DFT results

Within PBEsol, a sheet of Ge4H (with F for the outermost H) is found to have an average nearest-neighbor distance of 2.168 Å, a geometric thickness (center to center of the outermost atoms) of 13.98 Å and a nearest-neighbour separation between a substitutional atom and the host film of 1.749 Å. a (110)-oriented zincblende cadmium sulfide surface (film thickness 4.1 Å) was studied in PBE, where its average nearest-neighbor distance equals 2.481 Å, its slab thickness d between the centres of the outermost atoms equals 2.433 Å and its separation of the closest pair of atoms equals 2.481 Å.